Computed values

crystal; space group; case; method; density of states within about 0.2 eV of the Fermi level [states/eV per atom]
orthorhombic Rh3Ni; Pmmm; (110) surface plane, d_slab = 10.8 Å; HSEsol; 1.046